Calculated properties

| formula | space group | system | functional | remark | result |
|---|---|---|---|---|---|
| a-Ta2O5 (4.7 OH/nm²) | - | reaction Ru(tmm)(CO)3 → Ru(tmm)(CO)2* + CO (Ru(tmm)(CO)3 = tricarbonyl(trimethylenemethane)ruthenium) at a full inhibitor layer of aniline (bound by aniline + OH* → C6H6N* + H2O; 3.9 per nm²), 1.27 nm² surface unit cell | rev-vdW-DF2//r²SCAN+rVV10 | not checked against measurements; from a constrained structure, not a true saddle; one patch of a glass that a learned potential made; the slab has a lower form | ETS − E(separated reactants) 3.81 eV; activation energy from the adsorbed state 4.27 eV; ETS(inhibited) − ETS(uninhibited), each at its best site 2.93 eV |
| Ti2Rh6B | Fm-3m, No. 225 | r2SCAN-relaxed structure | HSE | - | ρλ at constant λ 11.9 ×10⁻¹⁶ Ω m² |
| gas-phase dissociative ionization e⁻ + SiH(NMe2)3 → SiH(NMe2)2⁺ + NMe2 + 2 e⁻ | - | - | B2GP-PLYP-D3(BJ)//ωB97X-D3(BJ) | not checked against measurements | thermodynamic energy threshold E_thr at 0 K 9.44 eV |
| α-quartz SiO2 | - | Sn–C complex (Sn_Si–C_Si), charge +1, C1 symmetry, local vibrational mode: the highest of 2 | r²SCAN | - | fractional contribution of the defect's carbon atom to the kinetic energy of the mode 0.69; mode kinetic energy fraction on O at 1.27 Å from the defect's C 0.17; mode kinetic energy fraction on O at 1.28 Å from the defect's C 0.10; vibration angle of the defect's C atom with respect to the c-axis 61 deg |
| wurtzite-structure AlN with 16.7% of its cation sites occupied by In | - | (0001) monodomain film, in-plane biaxial strain +1%, a single quasi-random Al40In8N48 configuration | LDA | not checked against measurements | elastic stiffness constant C11 342 GPa; elastic stiffness constant C12 124 GPa; elastic stiffness constant C13 108 GPa; elastic stiffness constant C33 329 GPa; elastic stiffness constant C44 102 GPa |
| amorphous InGaZnO4 of low density (5.24 g/cm³) | - | In atom (bonded to 5 O at 2.01 to 2.30 Å), defect-free, quenched sample 6 | LAK on r²SCAN geometries | such values missed their lab check, which had only other elements; a learned potential made the glass | C_Q (e²qQ/h) of ¹¹⁵In -319 MHz |
| gaseous OsMe | - | name: methylosmium | B2GP-PLYP-D3(BJ)//ωB97X-D3(BJ) | not checked against measurements; a ground state's spin is unsure; spin-contaminated | adiabatic electron affinity Eea 0.95 eV; anion VDE 1.00 eV |
| gas-phase reaction SiCl3(Me-amd) → SiCl2(Me-amd) + Cl | - | Me-amd: N,N'-dimethylacetamidinato | PBE0-D3(BJ) | - | Si-Cl bond length to the leaving ligand in the reactant 2.117 Å; total Wiberg-Mayer bond order to the leaving ligand 0.74; relaxed force constant of the bond that breaks 198 N/m; Bader fragment charge of the leaving ligand before dissociation -0.77 e; electronic dissociation energy to unrelaxed fragments 469 kJ mol⁻¹ |
| Sc/Cl co-substituted polar orthorhombic ZrO2, Sc at 3.12% of the cation sublattice and Cl at 1.56% of the anion sublattice | - | at zero stress, single quasirandom Zr31ScO63Cl supercell without domain walls, tensor axes: 1 long axis, 3 along P (P = 0 in fluorite) | LDA | not checked against measurements | elastic stiffness constant C44 84 GPa; elastic stiffness constant C55 92 GPa; elastic stiffness constant C66 127 GPa |
| reaction Mo(N(CH3)2)2* → Mo(CH3NCH2)(N(CH3)2)* + H* on hexagonal MoSi2(10-11) | - | - | non-spin-polarized r²SCAN+rVV10//rev-vdW-DF2 in VASP | the same calculation in rev-vdW-DF2 missed its lab check; these minima needn't be the lowest | forward barrier height from the neighbouring reactant-side minimum to the transition state 0.484 eV; reverse activation energy relative to the adjacent product-side local minimum 0.401 eV |
| isolated neutral B–F diatomic system | - | pair potential normalized to the Coulomb repulsion of the bare nuclei, lowest electronic state obtained | scalar-relativistic r²SCAN | not checked against measurements | interatomic screening function at 0.05 Å separation 0.723; interatomic screening function at 0.07 Å separation 0.649; interatomic screening function at 0.1 Å separation 0.558; interatomic screening function at 0.125 Å separation 0.492; interatomic screening function at 0.15 Å separation 0.435; interatomic screening function at 0.2 Å separation 0.340 |
| splitting of chemisorbed CH3CHC into adsorbed CH2CHC and a hydrogen adatom on Al-terminated RuAl(100) | - | - | rev-vdW-DF2 | not checked against measurements | reaction energy relative to isolated adsorbed species, without coadsorbate interactions -0.05 eV |